[N12] monoclinic TiMo8 intermetallic [C2/m, no. 12], (010) face, slab thickness = 4.4 Å (remark: doubtful: it includes the strain energy of another functional's geometry): E_surf = 2.9 J m-2
[r²SCAN] tetragonal calcium nickel phosphide (Ca2Ni3P4) [P-4m2, no. 115], neutral nickel vacancy (site 2 of 3), supercell size: 36 atoms: average outward breathing displacement of the defect's nearest neighbours = 0.004 Å, displacement d_max of the most displaced host atom = 0.058 Å
[HISS] tetragonal hafnium nickel silicide (HfNi2Si2) [P4/nmm, no. 129], (100) face, slab thickness = 7.4 Å: theoretical E_g = 0.0 eV
[LDA] monoclinic Hf1 Se1 Te1 [P21/m, no. 11], two-dimensional crystal, 2-layer slab: N(E) within ~0.2 eV of E_F = 0.149 states/eV per atom
[rMS-RPBEl] tetragonal C1 Ge3 Si2 [I-4m2, no. 119]: N(E) within ~0.4 eV of E_F = 0.052 states/eV per atom
[r²SCAN] rhombohedral strontium lead selenide (SrPbSe2) [R-3m, no. 166]: volume = 30 Å³/atom
[HSE] Au2ZnAl2 [Pmmn] (remark: doubtful: it includes the strain energy of another functional's geometry): heat of formation = -0.4 eV per atom
[r2SCAN+D3(BJ)-ATM] hexagonal B1 C1 Na1 (11-20) surface [P63/mmc, no. 194], slab thickness = 8.4 Å: ionisation energy = 3.2 eV
[r²SCAN] orthorhombic ordered Hf0.5Ti0.5WO4 [Imm2, no. 44]: lattice constant a = 6.759 Å, length of lattice vector b = 6.787 Å, c-axis lattice parameter = 5.953 Å
[GGA-PBEsol] rhombohedral manganese indium tantalum oxide (Mn2InTaO6) [R3, no. 146], neutral tantalum antisite on the indium site, supercell size: 40 atoms: total spin magnetic moment of the cell = 1.999 μB, largest on-site spin moment = 4.059 μB
[r²SCAN] hexagonal Mo2 Se2 Te4 W1 [P-6m2, no. 187], phosphorus substitutional on tellurium (site 2 of 2), 1 in every 16 substituted (remark: doubtful: it includes the strain energy of another functional's geometry): substitution energy E_sub = 0.5 eV
[r2SCAN+rVV10] PbAt2 [P63mc], sheet, 4 layers: ionisation energy = 5.9 eV
[r2SCAN+SOC] Au4In3Sn3 [P3m1], Cu substituting for Au (site 1 of 4), 1 in 12 (remark: doubtful: it includes the strain energy of another functional's geometry): substitution energy E_sub = 0.6 eV
[PET-OMat-S+D3(BJ) (machine-learned potential)] monoclinic Bi1 Sb1 Se1 Te2 [Cm, no. 8]: volume = 31 Å³/atom
[HSE] tetragonal titanium boride (Ti3B2) [P4/mbm, no. 127], zirconium substitutional on titanium (12-fold site), 1 in every 18 substituted: substitution energy E_sub = 0.9 eV
[r²SCAN] cubic MgScNiCu intermetallic [F-43m, no. 216], (110) face, slab thickness = 4.4 Å: E_surf = 1.3 J m-2
[HSE] orthorhombic magnesium mercury telluride (MgHg2Te3) [Imm2, no. 44], (010) face, slab thickness = 20.6 Å: ionisation energy = 5.7 eV
[PET-OMAD-S (machine-learned potential)] tetragonal ordered In0.5Al0.5Bi [I-42d, no. 122] (remark: without LO-TO splitting): highest-frequency Γ mode without LO–TO splitting = 272 cm⁻¹
[r²SCAN] tetragonal zirconium molybdenum germanide (Zr2MoGe2) [P4/mbm, no. 127], (100) face, slab thickness = 6.8 Å: WF = 3.9 eV
[HSE12s] MgTi [P4/nmm], Zn substituting for Mg, 1 in 18: N(E) within ~0.4 eV of E_F = 0.476 states/eV per atom
[GGA-PBEsol] orthorhombic gold gallium selenide (AuGaSe2) [Pna21, no. 33]: volume = 24 Å³/atom
[r²SCAN] ordered In0.25Ga0.75, (100)-oriented slab, approximately 8 Å in thickness, {110}-oriented with respect to the parent tetragonal axes: theoretical E_g = 0.0 eV
[BEEF-vdW] monoclinic Cu2NiPd4 intermetallic [C2/m, no. 12] (remark: doubtful: it includes the strain energy of another functional's geometry): ΔH_mix relative to Cu2Pd5 (C2/m) and Cu2Ni5 (C2/m) = 3.114 meV atom⁻¹
[r2SCAN-L] cubic TiTaWMo intermetallic [F-43m, no. 216], neutral molybdenum vacancy, 32 atoms per supercell, pure elements as reference (remark: doubtful: it includes the strain energy of another functional's geometry): formation enthalpy = 2.6 eV
[GGA-PBEsol] orthorhombic ordered Sc0.6In0.2Ga0.2N (010) surface [Imm2, no. 44], slab thickness = 4.5 Å: theoretical E_g = 1.2 eV
[HSE] rhombohedral indium tin bromide (InSnBr3) [R3c, no. 161], (11-20) face, slab thickness = 11.9 Å (remark: doubtful: the cells may differ in a second way, such as a distortion that only some of them made, so their differences needn't come from the stated change): theoretical E_g = 2.9 eV
[MS0] tetragonal platinum gallium silicide (PtGaSi) [P4/nmm, no. 129], neutral platinum antisite on the silicon site, supercell size: 24 atoms: N(E) within ~0.4 eV of E_F = 0.366 states/eV per atom
[GGA-PBEsol] trigonal ordered Ta0.5Nb0.5MoP2 [P3m1, no. 156]: N(E) within ~0.4 eV of E_F = 0.392 states/eV per atom
[r2SCAN+D3(BJ)] monoclinic scandium aluminum nitride (Sc2AlN3) [P21/m, no. 11] (remark: doubtful): CBM effective mass = 0.33 m0
[r2SCAN+rVV10] orthorhombic Au4CuGa intermetallic [Cmmm, no. 65]: N(E) within ~0.2 eV of E_F = 0.283 states/eV per atom
[HSE] trigonal Pd2Cu7 intermetallic [P-31m, no. 162], (11-20) face, slab thickness = 4.5 Å (remark: doubtful): WF = 4.5 eV
[N12] monoclinic Cl1 Cs1 H1 O1 Rb1 (010) surface [Cm, no. 8], slab thickness = 8.6 Å: electron affinity = 1.4 eV